Computed values

| compound | system | theory | remark | oxygen K-edge photoabsorption cross section at peak 1 of 5 [Mb] | σ_abs at O K-edge peak 2 of 5 [Mb] | σ_abs at the 3rd of 5 O K-edge peaks [Mb] | oxygen K-edge X-ray absorption cross section at peak 4 of 5 [Mb] | oxygen K-edge X-ray absorption cross section at peak 5 of 5 [Mb] |
|---|---|---|---|---|---|---|---|---|
| InGaZnO4 (amorphous, low density, 5.53 g/cm³) | O atom (neighbours Ga at 1.83 Å (which has 4 O), Ga at 1.92 Å (4 O), In at 2.06 Å (5 O); 1.38 Å from the defect) at an O vacancy (charge +2; the missing O was bonded to 1 In, 2 Ga and 1 Zn; nearest metals Ga at 2.1 Å, Ga at 2.2 Å, In at 2.5 Å, Zn at 2.8 Å and Ga at 3.7 Å), 1 eV broadening, energy scale calibrated to ZnO's measured peak | r2SCAN with a full core hole | not checked against measurements; a learned potential made the glass | 1.04 | 0.82 | 0.63 | 0.53 | 0.52 |